First-principles data

When a C atom (in C2H5Cl3W; bonded to 3 H and C) of the adsorbed product of the step O-WCl4* + BEt3 → O-WEtCl3* + BEt2Cl (earlier: WCl5 binds at O-H and loses Cl as HCl) on α-cristobalite SiO2(101) with 4.9 single silanols per nm² (coverage 0.61 per nm²) is calculated with r2SCAN ΔSCF on r2SCAN+rVV10 geometries (remark: its lab check passed, but had no case like this; the product may have lower forms), the E_B(C 1s) (adsorbate-free surface E_vac = 0, calibrated to one experimental line) is 290.26 eV.

When a C atom (bonded to 2 H, N and C; C-N 1.45 Å, C-C 1.53 Å) of intact adsorbed Zr(NEtMe)4 on clean (0001) surface of ruthenium (coverage 0.63 per nm²) is calculated with r2SCAN ΔSCF on r2SCAN+rVV10 geometries (remark: its lab check passed, but had no case like this; the hole is probably overscreened in this small cell; a charge-transfer final state, so the main line may lie higher), the C 1s core-level binding energy relative to E_F (calibrated against one experimental peak) is 286.10 eV.

We ran HSE06 ΔSCF on r2SCAN+rVV10 geometries on a C atom (in C3H8HfN; bonded to 3 H and N) of the adsorbed product of the step O-H* + (O)2Hf(NEtMe)2* → (O)3Hf(NEtMe)* + HNEtMe (earlier: Hf(NEtMe)4 binds at O-H and loses NEtMe as HNEtMe, then the grafted group loses NEtMe as HNEtMe to another O-H) on HfO2(001) (monoclinic, hydroxylated, bridging OH at 7.6 nm⁻²) (coverage 0.95 per nm²) (remark: its lab check passed, but had no case like this; the product may have lower forms) and found that its E_B(C 1s) (adsorbate-free surface E_vac = 0, calibrated to one experimental line) is 290.96 eV.

When a C atom (in C6H14NSi; bonded to 2 H and C, and to Si of the surface; C-C 1.54 Å, C-surface Si 1.89 Å) of reacted SiH3(NiPr2) (split into C6H14NSi (on N and Si), H (on Si) and 2 × H (on N)) on bare β-Si3N4 (0001) surface (coverage 0.67 per nm²) is calculated with HSE06 ΔSCF on r2SCAN+rVV10 geometries (remark: its lab check passed, but had no case like this; the surface is metastable, as it has a lower form; other products may be lower), the E_B(C 1s) (adsorbate-free surface E_vac = 0, calibrated to one experimental line) is 289.33 eV.